First-principles data

* silver mercury aluminum sulfide (AgHg₂AlS₄) in I-42m, No. 121: r2SCAN rms displacement of Ag along c at 298 K 0.189 Å, root-mean-square displacement of silver perpendicular to the c axis at 298 K 0.184 Å, rms displacement of Hg along c at 298 K 0.186 Å, root-mean-square displacement of mercury perpendicular to the c axis at 298 K 0.181 Å, rms displacement of Al along c at 298 K 0.105 Å, root-mean-square displacement of aluminum perpendicular to the c axis at 298 K 0.111 Å
* potassium iron oxide (K₃FeO₂) in P4₁2₁2, No. 92: r2SCAN mean K on-site force constant 37 N/m, mean Fe on-site force constant 247 N/m, mean O on-site force constant 146 N/m
* AsHgP in R3m, No. 160: r2SCAN+rVV10 Hg phonon band center 28 cm⁻¹, As phonon band center 163 cm⁻¹, P phonon band center 281 cm⁻¹
* γ-O₇Si₂Y₂, n-type carriers: r2SCAN with spin–orbit coupling Seebeck coefficient at 900 K and a carrier concentration of 1e+18 cm⁻³ -566 uV/K, Seebeck coefficient at 900 K and a carrier concentration of 1e+19 cm⁻³ -370 uV/K, Seebeck coefficient at 900 K and a carrier concentration of 1e+20 cm⁻³ -186 uV/K, Seebeck coefficient at 900 K and a carrier concentration of 1e+21 cm⁻³ -76 uV/K